Simulation summary

| Compound | Space group | System | Theory | Remark | Result |
|---|---|---|---|---|---|
| Ba2AlSiP(010) surface | P21/m | 17.3 Å thin film | r2SCAN | - | theoretical energy gap 0.34 eV |
| Cs2PdSe2 | Pbam | - | r2SCAN+D3(BJ) | - | ΔHf -1.05 eV/atom |
| intermetallic Ru6Pt | R-3m | - | PBEsol | - | bulk modulus K 332 GPa |
| intermetallic Sr2CaIr(010) surface | Pnma | 14.5 Å thin film | optB88-vdW | - | near-Fermi-level density of states (DOS, window half-width ≈ 0.2 eV) 0.422 states/eV per atom |
| In3Al3N2As4 | P3m1 | Ge-for-As substitution (site 3 of 4), site fraction 1/12 | LDA | doubtful: it includes the strain energy of another functional's geometry | energy of substitution 1.77 eV |
| intermetallic Pt2Pd5Al | Pbam | neutral Al vacancy, relative to the pure elements, supercell of 32 atoms | r2SCAN | - | E_f 3.87 eV |
| scandium iron silicide ScFeSi | P4/nmm | (100) face, 7.8 Å thin film | HSE12s | doubtful: it includes the strain energy of another functional's geometry | surface energy σ 0.42 J m⁻² |
| radium tin fluoride RaSnF6 | R-3 | neutral He interstitial defect, periodic cell with 24 atoms | HSE06 | - | theoretical max. energy gap near EF 7.694 eV; theoretical E_LUMO − E_HOMO 7.694 eV |